## a free-standing (100) film of 6 cation layers cut from non-polar orthorhombic (Pbcn) ZrO2, indexed on a 5.0 × 5.6 × 5.2 Å cell, with 1 × (O replaced by NH) on each face per 29 Å² cell
HSE06 on r²SCAN+rVV10 geometries results
remark: not checked against measurements
E(parent bulk) − E(monoclinic P21/c bulk): 112.1 meV per cation